Crystal & Case & Theory & Ge(central)–Si(leaving) Wiberg index & Charge of the central Ge in Knizia's intrinsic atomic orbital scheme [e] & IAO charge on the leaving Si [e] \\
\hline
second transition state in the aqueous oxidation of the Ge-Si bond of GeH(SiH3)(OH)-SiH3 (a cluster model of SiGe) by H2O2 with F⁻ & 3 further explicit waters, etchant at 1 mol/L, its parts already together, multistep oxidation; at this point: 2 H transfers & ωB97M-V/SMD//B3LYP-D4 & 0.89 & 0.39 & 0.60 \\